DFT results

| compound | symmetry | case | functional | result |
|---|---|---|---|---|
| MgZn2O3 | I-4m2 | under biaxial strain of -2% in the (001) plane | LDA | elastic strain energy 2.732 meV/atom; mean biaxial stress (tension positive) -1.970 GPa |
| V3GaO8 | Cm | -3.6% uniaxial strain along [010] | SevenNet-l3i5 (machine-learned potential) | elastic strain energy 18.05 meV/atom; uniaxial stress (tension positive) -4.380 GPa |
| Cs3K2AgSb2 | R-3m | -4.5% biaxial strain in the (0001) plane, other dimensions held | OFR2 | elastic strain energy 25.42 meV/atom; mean biaxial stress (tension positive) -2.503 GPa |
| RbPtO6Cl | P312 | [0001] axis strained uniaxially by -1% | SevenNet-0 (machine-learned potential) | elastic strain energy 0.283 meV/atom; uniaxial stress (tension positive) -0.586 GPa |